Calculated properties

| Crystal | Case | Functional | Remark | Isotropic ¹¹B hyperfine coupling constant [MHz] | Axial part b of the boron-11 hyperfine tensor (where A∥ = a + 2b) [MHz] |
|---|---|---|---|---|---|
| c-BN | V(N)–Si(B) complex, charge -1, spin 1/2, about C1 symmetry, nucleus: B with 4 N at 1.54 to 1.57 Å, 2.48 Å from the atom with the most spin | r2SCAN on HSE06 geometries | in a test radical the isotropic part was over 25% off the all-electron value | 13.6 | 1.87 |